DFT results

Q: What does r²SCAN give for orthorhombic Li2TiS3 (space group Fddd, No. 70)?
A: The formation energy per atom is -1.6 eV atom⁻¹.

Task: estimate the r²SCAN result for rhombohedral Sn2SbSe (space group R-3m, No. 166).
Answer: magnetic moment per atom 0.0 μB/atom

Q: What does HSE06 give for Tl3AsS3 (space group P213)?
A: The calculated energy band gap is 2.1 eV.

Task: estimate the r²SCAN result for trigonal SrZr2N3 (space group P-3m1, No. 164).
Answer: modulus of elasticity in shear 134 GPa and elastic modulus (E) 326 GPa

Task: estimate the r2SCAN+D4 result for orthorhombic PNS (space group P212121, No. 19).
Answer: bulk modulus B 37 GPa

Task: estimate the r²SCAN result for monoclinic BiAsO3 (space group P21/c, No. 14).
Answer: high-frequency dielectric constant ε∞ 4.72

Task: estimate the HSE06+D3 result for orthorhombic CsCl3 (space group Pnma, No. 62).
Answer: magnetic moment per atom 0.0 μB/atom

Q: What does r2SCAN+rVV10 give for the (20-25) surface plane of rhombohedral NF3 (space group R3c, No. 161)?
A: The surface energy is 0.1 J/m2.

Task: estimate the GGA-PBEsol result for hexagonal Zr2TiB6 (space group P6/mmm, No. 191).
Answer: bulk resistivity at room temperature 6 micro-ohm cm

Task: estimate the r²SCAN result for monoclinic Pb2GeTa4O13 (space group P21, No. 4).
Answer: formation energy per atom -2.6 eV atom⁻¹

Task: estimate the r²SCAN result for the (1 1 1) surface plane of tetragonal SmNiB4 (space group I4/mmm, No. 139) (spin polarisation off).
Answer: surface energy 1.9 J/m2

Q: What does Boltzmann equation in PET-MAD, on a structure that the potential relaxed and DFT didn't give for TaSbO5 (space group F-43m) (temperature: 300)?
A: The ratio of coherences' conductivity κC to total lattice thermal conductivity at room temperature (Boltzmann equation, machine-learned force field) is 4.00 %, the four-phonon scattering rate normalized to the total rate for heat-carrying phonons at room temperature (BTE with MLP force constants) is 6.0 %, the mean free path above which phonons carry half of the heat at room temperature (Boltzmann transport, machine-learned potential) is 76.5 nm, the κL along a at room temperature (MLIP, BTE) is 8.05 W/m·K, the bb component of the lattice thermal conductivity tensor at room temperature (BTE with MLIP force constants) is 8.05 W/m·K and the c-axis lattice thermal conductivity at room temperature from the Boltzmann transport equation with a machine-learned potential is 8.05 W/m·K.

Task: estimate the r2SCAN+rVV10 result for Ca3GeCl3 (space group Pm-3m).
Answer: modulus of elasticity in shear 21 GPa and elastic modulus (E) 53 GPa

Q: What does r2SCAN+rVV10 give for tetragonal Sr4Sb2Se (space group I-42d, No. 122)?
A: The magnetic moment per atom is 0.0 μB/atom.

Q: What does HSE06 give for ZrSnTe3 (space group Pnma)?
A: The cell volume per atom is 34 Å³/atom.

Task: estimate the r²SCAN result for rhombohedral CaY4ReIr2AlH24 (space group R3m, No. 160).
Answer: formation energy per atom -0.5 eV atom⁻¹

Task: estimate the r2SCAN, for the best-conducting or the mean polarisation result for rhombohedral Cu3ZnS3Cl (space group R3m, No. 160).
Answer: lowest plasmon energy for the electric field along the most conductive direction or averaged over directions 2.77 eV

Q: What does r²SCAN give for the (10-10) surface plane of hexagonal CaBeSi (space group P63/mmc, No. 194)?
A: The work function is 3.5 eV.

Task: estimate the phonons at Γ and the response to a field (r2SCAN+rVV10) result for Mg2As2Te2Se3 (space group P-3m1) (temperature: 600, bands: hse06, carriers: electrons, doping: 19).
Answer: ε_static as supplied to AMSET 76.0 and ħω_po 25 meV

Task: estimate the r2SCAN+rVV10 result for tetragonal AlTi14NbN16Br15Cl (space group P4mm, No. 99).
Answer: cell volume per atom 21 Å³/atom

Task: estimate the r²SCAN result for cubic Ru2ZrSi (space group Fm-3m, No. 225) (temperature: 900, carriers: holes, doping: 19).
Answer: AMSET input longitudinal modulus 387 GPa

Q: What does Boltzmann equation in r2SCAN give for tetragonal Sb2O(SO4)2 (space group P41212, No. 92) (temperature: 300)?
A: The r2SCAN Boltzmann-equation mean phonon linewidth relative to frequency at room temperature is 22.20 %.

Task: estimate the anisotropic Eliashberg theory in r2SCAN result for trigonal Nb5C4N (space group P-3m1, No. 164).
Answer: anisotropic Eliashberg Tc (r2SCAN) 4.3 K

Q: What does r²SCAN give for monoclinic Cu2GeS3 (space group Cc)?
A: The cell volume per atom is 18 Å³/atom.

Task: estimate the r²SCAN result for tetragonal RhVO4 (space group I41md, No. 109).
Answer: formation energy per atom -1.8 eV atom⁻¹

Task: estimate the r²SCAN result for trigonal Na5Sr6Mg7 (space group P-3m1, No. 164).
Answer: cell volume per atom 36 Å³/atom

Q: What does HSE06 with independent particles, at long wavelengths give for Cu2BeGe2Si3As8 (space group P-4) (wavelength: 193)?
A: The static refractive index (HSE06, independent-particle approximation) is 3.48 and the long-wavelength birefringence in the independent-particle approximation with HSE06 bands is 0.076.

Task: estimate the GGA-PBEsol result for the (112) surface of LiCaZn3Al4 (space group P4/mmm).
Answer: surface energy 0.9 J/m2

Task: estimate the an optimally tuned hybrid (PBE-based) result for tetragonal CdGaAlSiAs4 (space group I-4, No. 82).
Answer: tuned fraction of short-range exact exchange 26.9 % and WF spread Ω for the orbital used to tune the hybrid 3.16 Å²

Q: What does GGA-PBEsol give for Hf2ZnSi2As2 (space group P-4m2)?
A: The formation energy per atom is -0.6 eV atom⁻¹.

Q: What does GGA-PBEsol give for hexagonal Hf4CdGaC2 (space group P-6m2, No. 187)?
A: The cell volume per atom is 17 Å³/atom.

Task: estimate the r2SCAN+rVV10 result for tetragonal CuGa3As2Te2 (space group P-4m2, No. 115).
Answer: formation energy per atom -0.4 eV atom⁻¹